Computed values

crystal  space group  system  observed  method  result
LiLaIn6 intermetallic  P4/mmm  +2% uniaxial strain along [110]  -  GGA-PBEsol  lowest optical phonon at the zone centre (negative if imaginary) 49.07 cm⁻¹
indium aluminum nitride InAlN2  Pna2_1  -  Al0.5In0.5N (alloy, wurtzite, P63mc): optical gap = 2.56 eV (film, sputtered on sapphire, degenerate n-type 10^20-10^21 cm-3, Burstein-Moss shifted)  PBE0@PBE  calculated band gap 3.38 eV